detailed balance with unit sticking on optB88-vdW//rev-vdW-DF2 predicts that SiCl3F adsorbed on Si-terminated tetragonal WSi2(112) (remark: the same calculation in rev-vdW-DF2 missed its lab check on binding energies) has a log10 of the desorption rate constant in s⁻¹ (200 °C) of 11.4, a log10 of the desorption rate constant in s⁻¹ (300 °C) of 12.1 and a log10 of the desorption rate constant in s⁻¹ (400 °C) of 12.6. detailed balance with unit sticking on optB88-vdW//rev-vdW-DF2 gives atomic Br adsorbed on Si-terminated C49-TiSi2(021) (axes a < c < b) (remark: the same calculation in rev-vdW-DF2 missed its lab check on binding energies) a log10 of the desorption rate constant in s⁻¹ (200 °C) of -19.9, a log10 of the desorption rate constant in s⁻¹ (300 °C) of -14.0 and a log10 of the desorption rate constant in s⁻¹ (400 °C) of -9.8. detailed balance with unit sticking on optB88-vdW//rev-vdW-DF2 predicts that CH3I adsorbed on Si-terminated tetragonal MoSi2(112) (remark: the same calculation in rev-vdW-DF2 missed its lab check on binding energies) has a log10 of the desorption rate constant in s⁻¹ (200 °C) of 9.4, a log10 of the desorption rate constant in s⁻¹ (300 °C) of 10.2 and a log10 of the desorption rate constant in s⁻¹ (400 °C) of 10.8. detailed balance with unit sticking on RPBE//rev-vdW-DF2 gives MoO3/Mo(110) (remark: the same calculation in rev-vdW-DF2 missed its lab check on binding energies; some starts fell apart, so it may be short-lived) a log10 of the desorption rate constant in s⁻¹ (200 °C) of -29.3, a log10 of the desorption rate constant in s⁻¹ (300 °C) of -21.1 and a log10 of the desorption rate constant in s⁻¹ (400 °C) of -15.4. detailed balance with unit sticking on optB88-vdW//rev-vdW-DF2 gives CO/Ru(10-11) (remark: the same calculation in rev-vdW-DF2 missed its lab check on binding energies) a log10 of the desorption rate constant in s⁻¹ (200 °C) of -5.6, a log10 of the desorption rate constant in s⁻¹ (300 °C) of -1.8 and a log10 of the desorption rate constant in s⁻¹ (400 °C) of 0.7. detailed balance with unit sticking on optB88-vdW//rev-vdW-DF2 predicts that NO on the mixed cobalt/silicon-terminated CoSi (100) surface (remark: the same calculation in rev-vdW-DF2 missed its lab check on binding energies) has a log10 of the desorption rate constant in s⁻¹ (200 °C) of -9.5, a log10 of the desorption rate constant in s⁻¹ (300 °C) of -5.1 and a log10 of the desorption rate constant in s⁻¹ (400 °C) of -2.0. detailed balance with unit sticking on optB88-vdW//rev-vdW-DF2 predicts that the surface species AlH2(Me-amd) on aluminum/cobalt-terminated CoAl(110) (Me-amd: N,N'-dimethylacetamidinate) (remark: the same calculation in rev-vdW-DF2 missed its lab check on binding energies) has a log10 of the desorption rate constant in s⁻¹ (200 °C) of -19.8, a log10 of the desorption rate constant in s⁻¹ (300 °C) of -13.4 and a log10 of the desorption rate constant in s⁻¹ (400 °C) of -8.8. detailed balance with unit sticking on optB88-vdW//rev-vdW-DF2 gives Al(N(CH3)2)3 adsorbed on Al-terminated Al3Ti(110) (remark: the same calculation in rev-vdW-DF2 missed its lab check on binding energies) a log10 of the desorption rate constant in s⁻¹ (200 °C) of -8.3, a log10 of the desorption rate constant in s⁻¹ (300 °C) of -3.4 and a log10 of the desorption rate constant in s⁻¹ (400 °C) of 0.0. detailed balance with unit sticking on RPBE//rev-vdW-DF2 gives Al(CH2CHCH2)I2 on the mixed aluminum/nickel-terminated NiAl (110) surface (remark: the same calculation in rev-vdW-DF2 missed its lab check on binding energies; a bond is so stretched that an adsorbate may be little more than its pieces; some starts fell apart, so it may be short-lived) a log10 of the desorption rate constant in s⁻¹ (200 °C) of 10.5, a log10 of the desorption rate constant in s⁻¹ (300 °C) of 11.8 and a log10 of the desorption rate constant in s⁻¹ (400 °C) of 12.7. detailed balance with unit sticking on optB88-vdW//rev-vdW-DF2 gives adsorbed TiCl3 on the Al-terminated γ-TiAl(110) surface (remark: the same calculation in rev-vdW-DF2 missed its lab check on binding energies) a log10 of the desorption rate constant in s⁻¹ (200 °C) of -10.9, a log10 of the desorption rate constant in s⁻¹ (300 °C) of -5.9 and a log10 of the desorption rate constant in s⁻¹ (400 °C) of -2.5. detailed balance with unit sticking on optB88-vdW//rev-vdW-DF2 predicts that Hhfac adsorbed on Cu(111) (Hhfac: hexafluoroacetylacetone (enol)) (remark: the same calculation in rev-vdW-DF2 missed its lab check on binding energies) has a log10 of the desorption rate constant in s⁻¹ (200 °C) of 10.8, a log10 of the desorption rate constant in s⁻¹ (300 °C) of 11.9 and a log10 of the desorption rate constant in s⁻¹ (400 °C) of 12.6. detailed balance with unit sticking on r²SCAN+rVV10//rev-vdW-DF2 gives CH2CHNH2 adsorbed on Si-terminated NiSi2(111) (remark: the same calculation in rev-vdW-DF2 missed its lab check on binding energies) a log10 of the desorption rate constant in s⁻¹ (200 °C) of 6.2, a log10 of the desorption rate constant in s⁻¹ (300 °C) of 8.4 and a log10 of the desorption rate constant in s⁻¹ (400 °C) of 9.9. detailed balance with unit sticking on optB88-vdW//rev-vdW-DF2 predicts that CoO adsorbed on Co(0001) (remark: the same calculation in rev-vdW-DF2 missed its lab check on binding energies) has a log10 of the desorption rate constant in s⁻¹ (200 °C) of -30.1, a log10 of the desorption rate constant in s⁻¹ (300 °C) of -21.9 and a log10 of the desorption rate constant in s⁻¹ (400 °C) of -16.2. detailed balance with unit sticking on rev-vdW-DF2 gives HBr on the mixed aluminum/scandium-terminated Al3Sc (111) surface (remark: this method missed its lab check on binding energies; some starts fell apart, so it may be short-lived) a log10 of the desorption rate constant in s⁻¹ (200 °C) of 10.3, a log10 of the desorption rate constant in s⁻¹ (300 °C) of 10.9 and a log10 of the desorption rate constant in s⁻¹ (400 °C) of 11.3. detailed balance with unit sticking on r²SCAN+rVV10//rev-vdW-DF2 gives Al(N(CH3)2)F2* on Al/Ir-terminated IrAl(110) (remark: the same calculation in rev-vdW-DF2 missed its lab check on binding energies) a log10 of the desorption rate constant in s⁻¹ (200 °C) of -11.5, a log10 of the desorption rate constant in s⁻¹ (300 °C) of -6.3 and a log10 of the desorption rate constant in s⁻¹ (400 °C) of -2.7. detailed balance with unit sticking on optB88-vdW//rev-vdW-DF2 gives Al(C2H5)2Cl adsorbed on Al/Rh-terminated RhAl(110) (remark: the same calculation in rev-vdW-DF2 missed its lab check on binding energies) a log10 of the desorption rate constant in s⁻¹ (200 °C) of 0.5, a log10 of the desorption rate constant in s⁻¹ (300 °C) of 3.7 and a log10 of the desorption rate constant in s⁻¹ (400 °C) of 5.8. detailed balance with unit sticking on optB88-vdW//rev-vdW-DF2 predicts that HCl adspecies on the Si termination of Mo3Si(110) (remark: the same calculation in rev-vdW-DF2 missed its lab check on binding energies) has a log10 of the desorption rate constant in s⁻¹ (200 °C) of 11.5, a log10 of the desorption rate constant in s⁻¹ (300 °C) of 11.9 and a log10 of the desorption rate constant in s⁻¹ (400 °C) of 12.2. detailed balance with unit sticking on r²SCAN+rVV10//rev-vdW-DF2 gives CH2CCHCCH adspecies on the Al termination of RuAl(100) (remark: the same calculation in rev-vdW-DF2 missed its lab check on binding energies) a log10 of the desorption rate constant in s⁻¹ (200 °C) of -14.3, a log10 of the desorption rate constant in s⁻¹ (300 °C) of -8.3 and a log10 of the desorption rate constant in s⁻¹ (400 °C) of -4.1. detailed balance with unit sticking on optB88-vdW//rev-vdW-DF2 predicts that Ir(EtCp)(CO)2 adsorbed on Ir(111) (remark: the same calculation in rev-vdW-DF2 missed its lab check on binding energies) has a log10 of the desorption rate constant in s⁻¹ (200 °C) of -18.7, a log10 of the desorption rate constant in s⁻¹ (300 °C) of -12.1 and a log10 of the desorption rate constant in s⁻¹ (400 °C) of -7.5. detailed balance with unit sticking on rev-vdW-DF2 predicts that C2H6 adspecies on the Si termination of CoSi2(111) (remark: this method missed its lab check on binding energies) has a log10 of the desorption rate constant in s⁻¹ (200 °C) of 12.0, a log10 of the desorption rate constant in s⁻¹ (300 °C) of 12.2 and a log10 of the desorption rate constant in s⁻¹ (400 °C) of 12.3. detailed balance with unit sticking on optB88-vdW//rev-vdW-DF2 gives SiH3Br adsorbed on Si-terminated NbSi2(10-12) (remark: the same calculation in rev-vdW-DF2 missed its lab check on binding energies) a log10 of the desorption rate constant in s⁻¹ (200 °C) of 7.9, a log10 of the desorption rate constant in s⁻¹ (300 °C) of 9.4 and a log10 of the desorption rate constant in s⁻¹ (400 °C) of 10.5. detailed balance with unit sticking on optB88-vdW//rev-vdW-DF2 gives CH2CHNH2* on NiSi(010) (Ni/Si termination, cell with b < a < c) (remark: the same calculation in rev-vdW-DF2 missed its lab check on binding energies) a log10 of the desorption rate constant in s⁻¹ (200 °C) of -5.0, a log10 of the desorption rate constant in s⁻¹ (300 °C) of -0.8 and a log10 of the desorption rate constant in s⁻¹ (400 °C) of 2.1. detailed balance with unit sticking on optB88-vdW//rev-vdW-DF2 predicts that CH3Cl adsorbed on Si-terminated ZrSi2(021) (axes c < a < b) (remark: the same calculation in rev-vdW-DF2 missed its lab check on binding energies) has a log10 of the desorption rate constant in s⁻¹ (200 °C) of 10.7, a log10 of the desorption rate constant in s⁻¹ (300 °C) of 11.4 and a log10 of the desorption rate constant in s⁻¹ (400 °C) of 11.9. detailed balance with unit sticking on r²SCAN+rVV10//rev-vdW-DF2 gives Ir(EtCp)(cod) adsorbed on Si-terminated IrSi(011) (axes b < a < c) (cod: 1,5-cyclooctadiene) (remark: the same calculation in rev-vdW-DF2 missed its lab check on binding energies) a log10 of the desorption rate constant in s⁻¹ (200 °C) of 1.9, a log10 of the desorption rate constant in s⁻¹ (300 °C) of 4.7 and a log10 of the desorption rate constant in s⁻¹ (400 °C) of 6.7. detailed balance with unit sticking on r²SCAN+rVV10//rev-vdW-DF2 predicts that CF3CHO/Rh(211) (remark: the same calculation in rev-vdW-DF2 missed its lab check on binding energies; the slab's lower magnetic state isn't used) has a log10 of the desorption rate constant in s⁻¹ (200 °C) of -1.7, a log10 of the desorption rate constant in s⁻¹ (300 °C) of 1.6 and a log10 of the desorption rate constant in s⁻¹ (400 °C) of 3.9. detailed balance with unit sticking on r²SCAN+rVV10//rev-vdW-DF2 predicts that adsorbed CH3OH on the Ru/Si-terminated (110) surface of CsCl-type RuSi (remark: the same calculation in rev-vdW-DF2 missed its lab check on binding energies) has a log10 of the desorption rate constant in s⁻¹ (200 °C) of 9.2, a log10 of the desorption rate constant in s⁻¹ (300 °C) of 10.4 and a log10 of the desorption rate constant in s⁻¹ (400 °C) of 11.1. detailed balance with unit sticking on r²SCAN+rVV10//rev-vdW-DF2 predicts that adsorbed O2 on the Ni-terminated (100) surface of δ-Ni2Si (axis convention b < a < c) (remark: the same calculation in rev-vdW-DF2 missed its lab check on binding energies; some starts fell apart, so it may be short-lived) has a log10 of the desorption rate constant in s⁻¹ (200 °C) of -2.0, a log10 of the desorption rate constant in s⁻¹ (300 °C) of 1.1 and a log10 of the desorption rate constant in s⁻¹ (400 °C) of 3.3. detailed balance with unit sticking on r²SCAN+rVV10//rev-vdW-DF2 predicts that HF adspecies on the Al termination of Al3Ta(110) (remark: the same calculation in rev-vdW-DF2 missed its lab check on binding energies) has a log10 of the desorption rate constant in s⁻¹ (200 °C) of 10.7, a log10 of the desorption rate constant in s⁻¹ (300 °C) of 11.2 and a log10 of the desorption rate constant in s⁻¹ (400 °C) of 11.5. detailed balance with unit sticking on optB88-vdW//rev-vdW-DF2 gives Al(hfac)(CH3)2 adsorbed on Al-terminated θ-CuAl2(001) (hfac: hexafluoroacetylacetonate) (remark: the same calculation in rev-vdW-DF2 missed its lab check on binding energies) a log10 of the desorption rate constant in s⁻¹ (200 °C) of -8.8, a log10 of the desorption rate constant in s⁻¹ (300 °C) of -3.8 and a log10 of the desorption rate constant in s⁻¹ (400 °C) of -0.2.